[r²SCANh] chromium tantalate (CrTaO4) [Pmn21], spins ferromagnetic: net moment = 0.50 μB per atom
[PBE] TiCrO3 [R32], +3% biaxial strain in the (0001) plane, other dimensions held: net moment = 0.40 μB per atom
[PBE+U] Ni2Sn2O7 [Fd-3m]: net moment = 0.18 μB per atom
[PBE] ReSSe, two-dimensional (2D) nanosheet (remark: doubtful): net moment = 0.21 μB per atom
[PBE] Ru3Ga [P63/mmc]: net moment = 0.19 μB per atom
[PBEsol] Mn2FeCo [Immm], +0.8% biaxial strain in the (001) plane (remark: doubtful): net moment = 1.64 μB per atom
[rev-vdW-DF2] Mn2PBr [P-6m2]: net moment = 1.38 μB per atom
[PBE] Co3Pt2Cu3 [P-4m2], +2.25% uniaxial strain along [001]: net moment = 0.75 μB per atom
[PBEsol] Co2InSb [Fm-3m], at 4 GPa: net moment = 0.33 μB per atom
[PBEsol] cobalt(II) oxide (CoO) [P42/mmc]: net moment = 0.25 μB per atom
[optB88-vdW] Fe6PdNi [P4/mmm], -4.5% biaxial strain in the (001) plane: net moment = 2.02 μB per atom
[r²SCAN] SrVB3O7 [Cmme]: net moment = 0.17 μB per atom
[RPBE] YMn2Ge2C [P4/mmm], spins alternating (001) planes: net moment = 0.00 μB per atom
[WC] CsCl-type MnAu, +3% biaxial strain in the (111) plane, other dimensions held: net moment = 0.00 μB per atom
[PBE] Sr2TiMoO6 [I4/m], -4.5% uniaxial strain along [100], other dimensions held (remark: doubtful): net moment = 0.00 μB per atom
[PBE] MnCoSn2O6 [R3], -1.5% biaxial strain in the (0001) plane (remark: not the ground state): net moment = 0.79 μB per atom